[HSE] wurtzite Al0.67Sc0.33N co-doped with Mg on 2.08% of cation sites and O on 2.08% of anion sites, 0 GPa, Al31Sc16MgN47O quasirandom supercell, single configuration, one polar domain (remark: the same calculation in r2SCAN+rVV10 missed its lab check): piezoelectric coefficient d33 = 26.0 pm/V, piezoelectric coefficient d31 = -9.2 pm/V, piezoelectric coefficient d15 = -2.2 pm/V, effective d33,f of a film clamped by its substrate, along c = 13.45 pm/V
[LDA] wz-AlN:B,Gd with 12.5% B and 12.5% Gd as percentages of all cation sites, 0 GPa, Al36B6Gd6N48 quasirandom supercell, single configuration, one polar domain (remark: the same calculation in r2SCAN+rVV10 missed its lab check): piezoelectric coefficient d33 = 10.4 pm/V, piezoelectric coefficient d31 = -4.7 pm/V, piezoelectric coefficient d15 = -6.3 pm/V, effective d33,f of a film clamped by its substrate, along c = 5.93 pm/V
[LDA] polar orthorhombic (Pca21) ZrO2 with Gd on 12.5% of the cation sites and compensating vacancies on 3.12% of the O sites, stress-free, one quasi-random Zr28Gd4O62 cell, single domain, axis 1 the long one and 3 along the polarization as counted from fluorite (remark: not checked against measurements; a more distorted form of the stress-free polar phase is lower): piezoelectric coefficient d33 = -4.5 pm/V, piezoelectric coefficient d31 = 13.3 pm/V, piezoelectric coefficient d32 = -6.1 pm/V, piezoelectric coefficient d15 = 3.1 pm/V, piezoelectric coefficient d24 = 15.7 pm/V, effective d33,f of a film clamped by its substrate, along c = -2.20 pm/V
[r2SCAN+rVV10] polar orthorhombic (Pca21) Hf0.5Zr0.5O2 with Mg on 3.12% of the cation sites, compensating vacancies on 1.56% of the O sites and uncompensated vacancies on 3.12% of the O sites, stress-free, one quasi-random Zr16Hf15MgO61 cell, single domain, axis 1 the long one and 3 along the polarization as counted from fluorite (remark: not checked against measurements): piezoelectric coefficient d33 = -2.7 pm/V, piezoelectric coefficient d31 = -1.0 pm/V, piezoelectric coefficient d32 = -2.1 pm/V, piezoelectric coefficient d15 = -0.2 pm/V, piezoelectric coefficient d24 = 11.3 pm/V, effective d33,f of a film clamped by its substrate, along c = -3.64 pm/V
[GGA-PBEsol] polar orthorhombic (Pca21) Hf0.5Zr0.5O2 with Y on 3.12% of the cation sites, Sc on 3.12% of the cation sites and compensating vacancies on 1.56% of the O sites, stress-free, one quasi-random Hf15Zr15YScO63 cell, single domain, axis 1 the long one and 3 along the polarization as counted from fluorite (remark: not checked against measurements): piezoelectric coefficient d33 = -2.1 pm/V, piezoelectric coefficient d31 = -1.9 pm/V, piezoelectric coefficient d32 = -2.3 pm/V, piezoelectric coefficient d15 = -2.4 pm/V, piezoelectric coefficient d24 = 8.9 pm/V, effective d33,f of a film clamped by its substrate, along c = -3.44 pm/V
[HSE] wurtzite GaN with Li on 4.17% of the cation sites and Ti on 8.33% of the cation sites, stress-free, one quasi-random Ga42Ti4Li2N48 cell, single domain (remark: the same calculation in r2SCAN+rVV10 missed its lab check): piezoelectric coefficient d33 = 3.1 pm/V, piezoelectric coefficient d31 = -1.5 pm/V, piezoelectric coefficient d15 = -2.6 pm/V, effective d33,f of a film clamped by its substrate, along c = 2.24 pm/V
[r2SCAN+rVV10] wurtzite Al0.75Sc0.25N with compensating vacancies on 4.17% of the cation sites and compensating vacancies on 4.17% of the N sites, stress-free, one quasi-random Al34Sc12N46 cell, single domain: piezoelectric coefficient d33 = 26.2 pm/V, piezoelectric coefficient d31 = -8.0 pm/V, piezoelectric coefficient d15 = -1.8 pm/V, effective d33,f of a film clamped by its substrate, along c = 16.10 pm/V
[LDA] polar o-Hf0.5Zr0.5O2 co-doped on the cation sublattice with Gd (3.12%) and Ta (3.12%), stress-free, one Hf15Zr15GdTaO64 SQS, monodomain, 1 = long axis, 3 = polarization direction with fluorite as the nonpolar reference (remark: not checked against measurements): piezoelectric coefficient d33 = -3.2 pm/V, piezoelectric coefficient d31 = -1.3 pm/V, piezoelectric coefficient d32 = -2.2 pm/V, piezoelectric coefficient d15 = -1.8 pm/V, piezoelectric coefficient d24 = 8.4 pm/V, effective d33,f of a film clamped by its substrate, along c = -4.41 pm/V